## Bi2In2Te5 (P-3m1), (0001) surface
r2SCAN+rVV10 results
work function φ: 5.02 eV

## barium hafnium titanium oxide (Ba$_{8}$HfTi$_{7}$O$_{24}$) (I4mm), (100) slab
r2SCAN results
E$_{surf}$: 1.14 J m-2

## lanthanum copper gallium oxide (LaCu$_{3}$Ga$_{4}$O$_{12}$) (Im-3)
r2SCAN results
volume: 9.9 Å³/atom

## silver sulfide (AgS$_{2}$) (Pa-3), element: S, hole: whole
r2SCAN, with a whole hole results
S K-edge energy at the first inflection point (full core hole): 2469.8 eV
S K-edge first-peak energy with a full core hole: 2471.5 eV
cross-section σ at the first sulfur K-edge NEXAFS peak with a full 1s hole: 0.248 Mb
energy of the strongest S K-edge peak (full core hole): 2471.5 eV

## zirconium tin selenide (ZrSnSe$_{4}$) (Imm2), (010) slab
r2SCAN+rVV10 results
E$_{surf}$: 0.34 J m-2

## ordered Ba$_{0.5}$Ca$_{0.5}$Sn (Pmmn)
r2SCAN results
enthalpy of formation: -0.78 eV per atom

## platinum digermanide (PtGe$_{2}$) (Pnnm)
PBEsol results
enthalpy of formation: -0.38 eV per atom

## B3 beryllium telluride
DD-RSH-CAM with spin-orbit coupling results
calculated difference between the lowest direct and fundamental band gaps (E$_{dir}$ − E$_{g}$) in DD-RSH-CAM: 1.77 eV